Calculated properties

When Ir3 Rh2 V3 (Immm) is calculated with r2SCAN (remark: metallic, and in good metals electrons carry most of the heat), the bulk over shear modulus is 2.15, the longitudinal sound speed is 5.69 km/s, the transverse sound speed is 3.05 km/s, the mean sound speed is 3.41 km/s, the Debye temperature is 424 K and the minimum lattice thermal conductivity is 1.1 W/(m K). We ran r2SCAN on Cu3 F1 K2 O12 P3 Zn1 (P2$_1$/m) and found that its energy above hull is 0.0 meV/atom, its cohesive energy is 4.74 eV/atom and its density is 3.81 g/cm³. When Ge1 Ni8 V2 (C2/m) is calculated with r2SCAN, the states at the Fermi level per eV per atom of its element (V 3d) is 1.23, the states at the Fermi level per eV per atom of its element (Ni 3d) is 0.64, the states at the Fermi level per eV per atom of its element (Ge 4s) is 0.062 and the states at the Fermi level per eV per atom of its element (Ge 4p) is 0.24. When Tc3P (I-42m) is calculated with r2SCAN, the absorption of a small sphere in water (400 to 700 nm) is 8.8 μm²/μm³ and the absorption of a small sphere in water (700 to 1350 nm) is 2.7 μm²/μm³. We ran r2SCAN on F10 Hg4 Pb1 (I4/m) and found that its hole mass (in the ab plane) is 10 m_e and its hole mass (along c) is 1.9 m_e. We ran r²SCAN+U on Mg3CoO4 (Cmmm) and found that its net moment is 0.0 μB per atom. When La2 Se4 Sn1 (C2/m) is calculated with r²SCAN+SOC, the valence spin splitting is 0.00 meV, the valence spin splitting coefficient α is 0.00 eV Å, the conduction spin splitting is 0.00 meV and the conduction spin splitting coefficient α is 0.00 eV Å. We ran r2SCAN on Nb6VPt (Pm-3) and found that its mean spins with what they induce (V) is 1.55 μB. We ran r²SCAN shifted to the HSE06 gap on Sr8CaCu4Re3O24 (Pm-3m) and found that its refractive index at long wavelengths is 2.50, its electronic permittivity is 6.27, its refractive index at 589 nm is 3.51, its onset of direct absorption at 1 per μm is 2.11 eV, its calculated onset above band gap is 0.00 eV and its onset of direct absorption at 10 per μm is 2.15 eV. When Cr2MoO8 (Cmm2) is calculated with HSE06, the calculated band gap is 2.6 eV. When Ca3LaZn8 (R3m) is calculated with r2SCAN, the states at the Fermi level per eV per atom of its element (Ca 3d) is 0.63, the states at the Fermi level per eV per atom of its element (La 5d) is 1.04, the states at the Fermi level per eV per atom of its element (La 4f) is 0.14 and the states at the Fermi level per eV per atom of its element (Zn 3d) is 0.009. When PdAg3 (Pm-3m) is calculated with r2SCAN, the colour CIELAB (L*) is 82, the colour CIELAB (a*) is 1, the colour CIELAB (b*) is 12 and the colour CIELAB (C*) is 12. When Ge1 O6 Ru1 Tl1 (P312) is calculated with r2SCAN, the mean spins with what they induce (Ru) is 2.82 μB. We ran r²SCAN+U on Mn2 O12 S3 (R$\bar{3}$) and found that its bulk over shear modulus is 1.29, its longitudinal sound speed is 5.42 km/s, its transverse sound speed is 3.35 km/s, its mean sound speed is 3.70 km/s, its Debye temperature is 470 K and its minimum lattice thermal conductivity is 1.2 W/(m K). We ran r2SCAN on Ca2 Rh1 Zn1 (P2$_1$/m) and found that its states at the Fermi level is 0.36 per eV per atom. When Dy1 Nd2 Te6 Tl3 (C2/m) is calculated with r²SCAN+rVV10 (remark: 4f levels left out), the calculated band gap is 0.7 eV. When V3W3Sn2 (R32) is calculated with r2SCAN, the mean Bader basin volume (V) is 10.9 Å³, the mean Bader basin volume (W) is 18.6 Å³ and the mean Bader basin volume (Sn) is 18.8 Å³. We ran r2SCAN on Ba3 O9 Sc2 Zr1 (P$\bar{3}$m1) and found that its electrons per atom (filled shells, O 2p) is 5.0 and its band centre from the Fermi level (filled shells, O 2p) is -1.53 eV. We ran r²SCAN+SOC on chalcopyrite-type BeSiP$_2$ and found that its valence split off energy is 0.058 eV, its valence spin splitting is 0.00 meV and its conduction spin splitting is 1 meV. When ordered SrIn$_{3.5}$Ga$_{0.5}$ (P$\bar{4}$m2) is calculated with r2SCAN, the wavelength (dip in reflectance) is 570 nm and the reflectance (dip in reflectance) is 58 %. When C3 Mo2 Y2 (C2/m) is calculated with r2SCAN (remark: metallic, and in good metals electrons carry most of the heat), the bulk over shear modulus is 1.55, the longitudinal sound speed is 6.87 km/s, the transverse sound speed is 4.05 km/s, the mean sound speed is 4.48 km/s, the Debye temperature is 543 K and the minimum lattice thermal conductivity is 1.4 W/(m K). When Ag1 Au1 Ba6 Pt2 (R3) is calculated with r2SCAN, the nearest neighbours (Ba–Pt) is 3.15 Å, the nearest neighbours (Ba–Au) is 3.30 Å and the nearest neighbours (Ba–Ag) is 3.36 Å. We ran r2SCAN on Al2 Cr1 Cu1 (P4/mmm) and found that its mean Bader charge (Cr) is -0.24 e, its mean Bader charge (Cu) is -1.44 e and its mean Bader charge (Al) is 0.84 e. When Fe1 Mg1 Pd2 (P4/mmm) is calculated with r2SCAN, the mean Bader basin volume (Mg) is 5.7 Å³, the mean Bader basin volume (Fe) is 10.9 Å³ and the mean Bader basin volume (Pd) is 21.6 Å³.